First-principles data

The Sn_{Ge} defect in trigonal Ti5Ge3 in #162 (1/18 substitution) was studied in DFT (LDA), where its density of states N(E) averaged over approximately E_F ± 0.4 eV equals 0.781 states/eV per atom.

tetragonal Co2CaSiP in #107 was studied in optPBE-vdW, where its density of states N(E) averaged over approximately E_F ± 0.4 eV equals 0.633 states/eV per atom.